Simulation summary

Crystal & Space group & Case & Theory & Remark & Computed energy band gap [eV] & measured \\
\hline
In$_{2}$Al$_{3}$As$_{4}$Sb & Cm, monoclinic & - & r2SCAN & - & 1.18 & - \\
ordered Sc$_{0.5}$In$_{0.5}$N & R3m, rhombohedral & (0001) in-plane biaxial strain of -1.5% & LDA & - & 1.54 & - \\
cinnabar-type cadmium telluride & P3$_{1}$21, trigonal & - & HISS & - & 1.27 & CdTe (phase not stated): band gap 1.44 eV (298 K, one of two polymorphs) \\
Bi$_{3}$O$_{4}$I & P4/mmm, tetragonal & - & HSE06 & - & 2.13 & - \\
LiRh$_{2}$In & Fm$\bar{3}$m, cubic & - & HSE06 & - & 0.00 & - \\
ditungsten nitride & Pnnm, orthorhombic & same cell size and shape as Nb$_{2}$N & optB88-vdW & - & 0.00 & - \\
Na$_{2}$SnGeCl$_{6}$ & R3, rhombohedral & same cell size and shape as Na$_{2}$SnGeBr$_{6}$ & HISS & doubtful: a control may not isolate what it is meant to, or may not be quite as described & 5.53 & - \\
Sr$_{2}$PtAu & P4/mmm, tetragonal & - & HSE06 & - & 0.00 & - \\
LaOsSi$_{3}$ & I4mm, tetragonal & same cell size and shape as LaFeSi$_{3}$ & mBEEF & - & 0.00 & - \\
NaHS & I4/m & +2.4% biaxial strain in the (001) plane & GW (G0W0 from r²SCAN) & - & 5.02 & - \\
ScGa$_{2}$AlN$_{4}$ & Pmm2, orthorhombic & - & DD-PBE0 & - & 3.91 & - \\
Be$_{3}$MgSeTe$_{3}$ & R3m, rhombohedral & -0.8% uniaxial deformation along [0001] & HSE06 & - & 2.27 & - \\